Calculated properties

When monoclinic CrSeS (C2/m) is calculated with r2SCAN meta-GGA, the mass per unit volume is 4.59 g cm⁻³, the energy above the convex hull of competing phases is 37 meV/atom and the cohesive energy is 3.76 eV per atom.
When Pb6Sn3S10 (I-4m2) is calculated with r2SCAN meta-GGA, the mass per unit volume is 6.23 g cm⁻³, the cohesive energy is 3.50 eV per atom and the DOS at the Fermi level is 0.11 per eV per atom.
We ran r2SCAN+U on rhombohedral CrWO₃F₃ (R3) and found that its largest local moment is 2.36 μ_B, its μ_0M_s is 0.00 T and its E(lowest non-FM order) − E(FM) is -4 meV per magnetic atom.
When MAX-phase Ti₂GaC is calculated with r2SCAN meta-GGA, the formation energy per atom is -0.85 eV per atom.